DFT results

Ti₂Pd₅Pt₅ (space group C2/m, #12) / r2SCAN / bandwidth of hyperbolic dispersion: 0.00 eV / average interband dielectric loss factor ε″ over the 800–2500 nm band: 57
YRuZn₂ (space group Pnma, #62) / r2SCAN / bandwidth of hyperbolic dispersion: 0.00 eV / average interband dielectric loss factor ε″ over the 800–2500 nm band: 41
La3ZnSn (space group C2/m) / r2SCAN / bandwidth of hyperbolic dispersion: 0.00 eV / average interband dielectric loss factor ε″ over the 800–2500 nm band: 35
LaCuGa₃ (space group I4mm, #107) / r2SCAN / bandwidth of hyperbolic dispersion: 0.00 eV / average interband dielectric loss factor ε″ over the 800–2500 nm band: 39
Pt5Cu4Al (space group P4/mmm) / r2SCAN / bandwidth of hyperbolic dispersion: 0.00 eV / average interband dielectric loss factor ε″ over the 800–2500 nm band: 42
La₂ScPt₄Zn₃ (space group P-4m2, #115) / r2SCAN / bandwidth of hyperbolic dispersion: 0.00 eV / average interband dielectric loss factor ε″ over the 800–2500 nm band: 43
Rh₂MnIn (space group P4/mmm, #123) / r2SCAN / bandwidth of hyperbolic dispersion: 0.00 eV / average interband dielectric loss factor ε″ over the 800–2500 nm band: 25
Y₂Rh₃PtSi₄ (space group P-4m2, #115) / r2SCAN / bandwidth of hyperbolic dispersion: 0.00 eV / average interband dielectric loss factor ε″ over the 800–2500 nm band: 41
CaAu6Zn2 (space group P6/mmm) / r2SCAN / bandwidth of hyperbolic dispersion: 0.00 eV / average interband dielectric loss factor ε″ over the 800–2500 nm band: 19
SrPtCu₂ (space group Pmmn, #59) / r2SCAN / bandwidth of hyperbolic dispersion: 0.00 eV / average interband dielectric loss factor ε″ over the 800–2500 nm band: 29
Sr₃InO (space group P6₃/mmc, #194) / r2SCAN+rVV10 / bandwidth of hyperbolic dispersion: 0.00 eV / average interband dielectric loss factor ε″ over the 800–2500 nm band: 11
Sc3NiPt2 (space group P-3m1) / r2SCAN / bandwidth of hyperbolic dispersion: 0.00 eV / average interband dielectric loss factor ε″ over the 800–2500 nm band: 14
NiPt₂Sn₄ (space group C2/m, #12) / r2SCAN / bandwidth of hyperbolic dispersion: 0.00 eV / average interband dielectric loss factor ε″ over the 800–2500 nm band: 48
La₃CoZn (space group C2/m, #12) / r2SCAN / bandwidth of hyperbolic dispersion: 0.00 eV / average interband dielectric loss factor ε″ over the 800–2500 nm band: 49
Sr2Rh3PdAs4 (space group P-4m2) / r2SCAN / bandwidth of hyperbolic dispersion: 0.00 eV / average interband dielectric loss factor ε″ over the 800–2500 nm band: 33
Ca₅PdAu₄ (space group P4/mmm, #123) / r2SCAN / bandwidth of hyperbolic dispersion: 0.00 eV / average interband dielectric loss factor ε″ over the 800–2500 nm band: 12